Crystal; Symmetry; Case; Theory; Remark; Result
2H-tantalum ditelluride; P63/mmc, No. 194; -; DFT (PBEsol); -; electronic DOS in a window of about ±0.2 eV centered on the Fermi energy 0.960 states/eV per atom
Sn2CuNi8In; P3m1, No. 156; in the PdNi8CuSn2 lattice; r2SCAN meta-GGA; -; "mean distance to the closest neighbouring atom 2.511 Å; average In-site bond length (8 nearest neighbors) 2.523 Å"
FeCaO2; P4/mmm, No. 123; under 4 GPa; PBEsol+DMFT; -; "maximum PM-phase persistent d-shell moment 3.747 μ_B; largest instantaneous d-shell magnetic moment 3.798 μ_B"
Mn3Co4Ga; P4/mmm; -; SOGGA; -; magnetization M 1.51 Bohr magnetons per atom
C16H11BrO; P21/c, No. 14; under 3 GPa; HSE06+D3; -; "computed Eg (direct) 2.498 eV; hole eff. mass (directional harmonic avg.) 2.537 m₀"
C2N2Te2; P212121; at 1 GPa; r²SCAN+D3(BJ); -; V/N 21.9 A^3/atom
Fe2TaSc2; Cmmm, No. 65; -; MACE-MPA-0 (machine-learned potential); -; frequency of the lowest Γ-point optical mode (negative values denote imaginary frequencies) 48.79 cm^-1
carbon ditelluride (CTe2); Pbcn, No. 60; -; r²SCAN+D3(BJ); without LO-TO splitting; highest Γ-point phonon frequency 1132 cm^-1
PtNiCr6; Pm-3, No. 200; -; DFT (PBEsol); -; V/N 11.7 A^3/atom
In2NaBr3; C2/m, No. 12; 50% unlike-species pairs, C2 ordering; DFT (PBEsol); doubtful: it relaxed to a cell whose proportions differ from the given one's by over 8%; V/N 31.5 A^3/atom
In3Rh; Cmcm, No. 63; under 4 GPa; OFR2; -; electronic DOS in a window of about ±0.2 eV centered on the Fermi energy 0.336 states/eV per atom
GaFeY; P4/nmm, No. 129; (110) biaxial strain, ε = -1%; r2SCAN meta-GGA; -; lattice strain perpendicular to the (110) planes 0.452 %